Calculated properties

rev-vdW-DF2 run on β-Si₃N₄(0001) with 6.0 NH₂/nm² and 6.0 NH/nm², band of the symmetric N-C stretch of CH3 bonded to N (mixed with the rock of CH3 bonded to N; one mode per cell) at the reacting site after the step N-H* + SiMe2(NMe2)2 → N-SiMe2(NMe2)* + HNMe2, in-plane cell area of 1.5 nm² (remark: not checked against measurements; the product may have lower forms) finished: infrared intensity (per cell, field normal to the surface) = 16 km/mol
r²SCAN+rVV10 run on otherwise hydrogen-saturated 2×1 silicon (001) surface, band of the symmetric Ge-H stretch of GeH3 bonded to Ge (one mode per cell) at the reacting site before the step GeH3* → GeH* + H2(g) (at the two atoms of one dimer (Ge-GeH3 and Ge-H)), in-plane cell area of 2.4 nm² (remark: not checked against measurements; this method's intensities are noisy on Si and Ge, and weak ones by twofold or more) finished: infrared intensity (per cell, field normal to the surface) = 40 km/mol
r²SCAN+rVV10 run on (1̄11) facet of monoclinic HfO₂ hydroxylated to 2.3 terminal and 2.3 bridging OH sites per nm², band of the antisymmetric C-H stretch of CH3 bonded to Si (6 modes per cell) at the reacting site after the step O-H* + SiMe3Cl → O-SiMe3* + HCl, in-plane cell area of 1.3 nm² (remark: not checked against measurements; the product may have lower forms) finished: infrared intensity (per cell, field normal to the surface) = 19 km/mol
DFT (PBEsol) run on amorphous SiO₂ surface model (OH coverage = 4.1 nm⁻²), band of the O-H stretch of weakly hydrogen-bonded OH bonded to Si (one mode per cell) at the reacting site after the step O-H* + SiMe3Cl → O-SiMe2Cl* + CH4, in-plane cell area of 1.5 nm² (remark: not checked against measurements; one small patch, and a learned potential made the glass; the product may have lower forms; rough, from few k-points) finished: infrared intensity (per cell, summed over both in-plane directions) = 1600 km/mol
rev-vdW-DF2 run on clean Ge(001)-(2×1) surface, band of the Si-H stretch of SiH3 bonded to Si (the higher in wavenumber of 2 such; one mode per cell) at the reacting site after the step Si2H6(g) → Si2H5* + H* (at neighbouring atoms of two dimers in one row (bare Ge and bare Ge)), in-plane cell area of 2.6 nm² (remark: not checked against measurements; the product may have lower forms) finished: infrared intensity (per cell, field normal to the surface) = 1.2 km/mol
DFT (PBEsol) run on bare (0001)-oriented Ru, band of the skeletal bend at B bonded to two F and Ru (the higher in wavenumber of 2 such; one mode per cell) at the reacting site before the step F* + BF2* → BF3 (earlier: BF3 dissociates at its bond to F), in-plane cell area of 1.0 nm² (remark: not checked against measurements) finished: infrared intensity (per cell, field normal to the surface) = 10 km/mol
DFT (PBEsol) run on clean Si0.5Ge0.5(001)-2×1, band of the antisymmetric Si-Cl stretch of Cl bonded to Si (one mode per cell) at the reacting site after the step SiH2Cl2(g) → SiHCl2* + H* (at the two atoms of one dimer (bare Si and bare Si)), 2.5 nm² cell (remark: not checked against measurements; the product may have lower forms) finished: infrared intensity (per cell, field normal to the surface) = 2.8 km/mol